crystal; space group; functional; remark; highest zone-center phonon [cm⁻¹]
rhombohedral W3N2; R-3m; SevenNet-0 (machine-learned potential); without LO-TO splitting; 630
rhombohedral InB3P3Sb; R3m; PET-OMAD-S (machine-learned potential); without LO-TO splitting; 747
Mg2ZnO3; Immm; DFT (PBEsol); without LO-TO splitting; 485
hexagonal PtZn3; P6_3/mmc; HSE12s; without LO-TO splitting; 208